Simulation summary

transition-state theory on rev-vdW-DF2//r2SCAN+rVV10 predicts that H2 adsorbed on TiN(111), with a full layer of O in the places of the next N, and H on one O in three, carrying the product of O-H* + RuO4 → O* and (RuO4·H)* (0.93 nm² periodic slab, gas held at 10 Pa) (remark: not checked against measurements; a structure isn't fully relaxed; includes a rearrangement of the surface; the adsorbed molecule has a nearly broken bond; the reference surface relaxed to a lower form) has a log10 of the equilibrium fractional coverage by the intact molecule, ignoring reactions (250 °C) of -2.0.

transition-state theory on r2SCAN+rVV10 gives tricarbonyl(trimethylenemethane)ruthenium adsorbed on a full inhibitor layer of ethanol (bound by EtOH + OH* → C2H5O* + H2O; 4.1 per nm²) on amorphous TiO₂ surface with an OH density of 4.1 nm⁻² (1.46 nm² periodic slab, gas held at 10 Pa) (remark: not checked against measurements; one patch of a glass that a learned potential made; with estimated vibrations) a log10 of the equilibrium fractional coverage by the intact molecule, ignoring reactions (250 °C) of -7.7.

transition-state theory on ωB97M-V//r2SCAN+rVV10 gives tricarbonyl(cycloheptatriene)molybdenum adsorbed on AlN(0001), with NH2 on three in four of the top Al atoms and NH3 on the rest (1.00 nm² cell, gas at 10 Pa) (remark: not checked against measurements; the polar slab has an unscreened field) a log10 of the equilibrium fractional coverage by the intact molecule, ignoring reactions (250 °C) of -7.3.

transition-state theory on optB88-vdW//r2SCAN+rVV10 predicts that HfCl4 adsorbed on a full inhibitor layer of (3-aminopropyl)triethoxysilane (bound by APTES + H* → SiC7H18NO2* + C2H6O; 1.4 per nm²), less one molecule per cell, on amorphous SiO₂ surface with an OH density of 4.1 nm⁻² (1.45 nm² periodic slab, gas held at 10 Pa) (remark: not checked against measurements; one patch of a glass that a learned potential made; the slab has a lower form; with estimated vibrations) has a log10 of the equilibrium fractional coverage by the intact molecule, ignoring reactions (250 °C) of 0.0.

transition-state theory on rev-vdW-DF2//r2SCAN+rVV10 predicts that (1-ethyl-1,4-cyclohexadiene)(ethylbenzene)ruthenium adsorbed on a full inhibitor layer of pyridine (bound by pyridine → pyridine*; 2.5 per nm²) on Ru (0001), bare (1.57 nm² periodic slab, gas held at 10 Pa) (remark: not checked against measurements; with estimated vibrations) has a log10 of the equilibrium fractional coverage by the intact molecule, ignoring reactions (250 °C) of -7.3.

transition-state theory on rev-vdW-DF2//r2SCAN+rVV10 gives HfCl4 adsorbed on a full inhibitor layer of butanal (bound by butanal → C4H7O* + ½ H2; 6.1 per nm²), less one molecule per cell, on Co (0001), bare (1.47 nm² periodic slab, gas held at 10 Pa) (remark: not checked against measurements; the reference layer relaxed to a lower form; with estimated vibrations) a log10 of the equilibrium fractional coverage by the intact molecule, ignoring reactions (250 °C) of -11.9.

transition-state theory on HSE06-D3(BJ)//r2SCAN+rVV10 predicts that MoO2Br2 adsorbed on a full inhibitor layer of acetic acid (bound by AcOH + NH2* → C2H3O2* + NH3; 4.3 per nm²) on a-Si₃N₄ with an areal density of 4.3 per nm² for NH₂ and 4.3 per nm² for NH (1.16 nm² periodic slab, gas held at 10 Pa) (remark: not checked against measurements; one patch of a glass that a learned potential made; the slab has a lower form; with estimated vibrations) has a log10 of the equilibrium fractional coverage by the intact molecule, ignoring reactions (400 °C) of -5.0.

transition-state theory on optB88-vdW//r2SCAN+rVV10 gives tricarbonyl(trimethylenemethane)ruthenium adsorbed on a full inhibitor layer of acetylacetone (enol) (bound by Hacac + OH* → C5H7O2* + H2O; 3.3 per nm²), less one molecule per cell, on amorphous HfO₂ surface with an OH density of 6.7 nm⁻² (1.19 nm² periodic slab, gas held at 10 Pa) (remark: not checked against measurements; one patch of a glass that a learned potential made; with estimated vibrations) a log10 of the equilibrium fractional coverage by the intact molecule, ignoring reactions (250 °C) of -8.1.

transition-state theory on optB88-vdW//r2SCAN+rVV10 predicts that RuO4 adsorbed on a full inhibitor layer of benzotriazole (bound by benzotriazole → C6H4N3* + ½ H2; 4.7 per nm²), less one molecule per cell, on Cu (111), bare (1.48 nm² periodic slab, gas held at 10 Pa) (remark: not checked against measurements; it binds more strongly between the inhibitors; the adsorbed precursor is ionized, so this holds only at about one per cell; with estimated vibrations) has a log10 of the equilibrium fractional coverage by the intact molecule, ignoring reactions (250 °C) of -5.8.

transition-state theory on rev-vdW-DF2//r2SCAN+rVV10 predicts that tetraisopropoxohafnium adsorbed on a full inhibitor layer of (dimethylamino)trimethylsilane (bound by SiMe3(NMe2) → SiC5H14N* + ½ H2; 2.0 per nm²) on W (110), bare (1.48 nm² periodic slab, gas held at 10 Pa) (remark: not checked against measurements; with estimated vibrations) has a log10 of the equilibrium fractional coverage by the intact molecule, ignoring reactions (250 °C) of -9.9.

transition-state theory on HSE06-D3(BJ)//r2SCAN+rVV10 gives MoCl5 adsorbed on a full inhibitor layer of pyrrole (bound by pyrrole + OH* → C4H4N* + H2O; 2.7 per nm²) on amorphous Al2O3 with 7.2 OH per nm² (1.11 nm² cell, gas at 10 Pa) (remark: not checked against measurements; one patch of a glass that a learned potential made; the slab has a lower form; with estimated vibrations) a log10 of the equilibrium fractional coverage by the intact molecule, ignoring reactions (400 °C) of -3.2.

transition-state theory on optB88-vdW//r2SCAN+rVV10 gives tricarbonyl(trimethylenemethane)ruthenium adsorbed on Si0.5Ge0.5(100)-(2×1), with one H on each dimer atom (1.22 nm² cell, gas at 10 Pa) (remark: not checked against measurements; one random arrangement of the alloy) a log10 of the equilibrium fractional coverage by the intact molecule, ignoring reactions (250 °C) of -8.4.

transition-state theory on optB88-vdW//r2SCAN+rVV10 predicts that tricarbonyl(trimethylenemethane)ruthenium adsorbed on a full inhibitor layer of aniline (bound by aniline + OH* → C6H6N* + H2O; 4.2 per nm²), less one molecule per cell, on Cu₂O(100) with bridging OH at an areal density of 5.6/nm², standing in for copper's native oxide (1.43 nm² periodic slab, gas held at 10 Pa) (remark: not checked against measurements; with estimated vibrations) has a log10 of the equilibrium fractional coverage by the intact molecule, ignoring reactions (250 °C) of -6.4.

transition-state theory on optB88-vdW//r2SCAN+rVV10 gives bis(ethylbenzene)molybdenum adsorbed on a full inhibitor layer of bis(dimethylamino)dimethylsilane (bound by SiMe2(NMe2)2 → SiC6H17N2* + ½ H2; 2.0 per nm²), less one molecule per cell, on Mo (110), bare (1.54 nm² periodic slab, gas held at 10 Pa) (remark: not checked against measurements; a structure isn't fully relaxed; with estimated vibrations) a log10 of the equilibrium fractional coverage by the intact molecule, ignoring reactions (250 °C) of 0.0.

transition-state theory on rev-vdW-DF2//r2SCAN+rVV10 gives dicarbonyl(methylcyclopentadienyl)(nitrosyl)molybdenum adsorbed on bare C54-TiSi2(001) (1.57 nm² cell, gas at 10 Pa) (remark: not checked against measurements; the adsorbed molecule has a nearly broken bond; the slab has a lower form) a log10 of the equilibrium fractional coverage by the intact molecule, ignoring reactions (250 °C) of 0.0.

transition-state theory on rev-vdW-DF2//r2SCAN+rVV10 gives tricarbonyl(cycloheptatriene)molybdenum adsorbed on amorphous MoO₃, OH coverage 4.1 nm⁻² (native MoOx model) (1.46 nm² periodic slab, gas held at 10 Pa) (remark: not checked against measurements; an electron probably moves on adsorption; one patch of a glass that a learned potential made) a log10 of the equilibrium fractional coverage by the intact molecule, ignoring reactions (250 °C) of -5.6.

transition-state theory on rev-vdW-DF2//r2SCAN+rVV10 predicts that tricarbonyl(trimethylenemethane)ruthenium adsorbed on a full inhibitor layer of acetylacetone (enol) (bound by Hacac + OH* → C5H7O2* + H2O; 2.8 per nm²), less one molecule per cell, on wurtzite CoO(0001) with 5.7 bridging OH per nm² (a model of native cobalt oxide) (1.40 nm² periodic slab, gas held at 10 Pa) (remark: not checked against measurements; this method nearly closes the oxide's gap; with estimated vibrations) has a log10 of the equilibrium fractional coverage by the intact molecule, ignoring reactions (250 °C) of -9.8.

transition-state theory on optB88-vdW//r2SCAN+rVV10 predicts that tricarbonyl(trimethylenemethane)ruthenium adsorbed on a full inhibitor layer of acetylacetone (enol) (bound by Hacac → C5H7O2* + ½ H2; 2.4 per nm²) on Pt (111), bare (1.67 nm² periodic slab, gas held at 10 Pa) (remark: not checked against measurements; with estimated vibrations) has a log10 of the equilibrium fractional coverage by the intact molecule, ignoring reactions (250 °C) of -6.8.

transition-state theory on ωB97M-V//r2SCAN+rVV10 gives tetrakis(dimethylamido)hafnium adsorbed on a full inhibitor layer of (dimethylamino)trimethylsilane (bound by SiMe3(NMe2) + H* → SiC3H9* + C2H7N; 3.9 per nm²), less one molecule per cell, on amorphous Ta₂O₅ surface with an OH density of 4.7 nm⁻² (1.27 nm² periodic slab, gas held at 10 Pa) (remark: not checked against measurements; one patch of a glass that a learned potential made; the slab has a lower form; with estimated vibrations) a log10 of the equilibrium fractional coverage by the intact molecule, ignoring reactions (250 °C) of -9.7.